DFT results

According to rVV10, S incorporated on the Cl sublattice in ClFeO in #13 (sublattice concentration 1/12) has a calculated gap between the highest occupied and lowest unoccupied levels of 0.000 eV. At the PBE level, Zn incorporated on the Ga sublattice (next to 3 As and 1 Sb) in AsGa₂Sb in #156 (sublattice concentration 1/18) shows a calculated gap between the highest occupied and lowest unoccupied levels of 0.000 eV. At the PBE+D3(BJ) level, Hf₂Se₃Te in #11 shows a calculated gap between the highest occupied and lowest unoccupied levels of 0.000 eV. At the PBE+D3(BJ) level, Bi incorporated on the Mo sublattice (site 1 of 3) in Mo₂SSe₃ in #187 (sublattice concentration 1/12) shows a calculated gap between the highest occupied and lowest unoccupied levels of 0.000 eV.